[LAK on r2SCAN geometries] a-InGaZnO4 cooled at a rate of 270 × 10¹² K/s, In atom (bonded to 6 O; 2.57 Å from the defect) at an O vacancy holding one H (charge -1; as H on metal; the missing O was bonded to 2 In and 1 Ga; nearest metals Zn at 1.7 Å, In at 2.0 Å, In at 2.5 Å, Zn at 3.0 Å and Ga at 3.5 Å) (remark: such values missed their lab check, which had only other elements; a learned potential made the glass; it may ionize in a larger cell; metals trap two of the electrons, and in HSE06 such forms are almost never as stable as charge +1; the sign means little, as η is near 1): C_Q (e²qQ/h) of ¹¹⁵In = -304 MHz